Formula & System & Theory & Remark & Defect formation energy at the electrode Fermi level, referenced to N$_{2}$ and O$_{2}$ molecules [eV] \\
\hline
N replacing O in the TiN(001)/m-HfO$_{2}$(010)/TiN(001) MIM stack & in m-HfO$_{2}$, 4.3 Å from the outermost atomic plane of the electrode at interface 1, coordinated by 3 Hf, 9.4×10¹³ cm⁻² & LAK & one site in one model; includes another atom's leaving its site; includes a wider rearrangement of the stack; not checked against measurements & 1.84 \\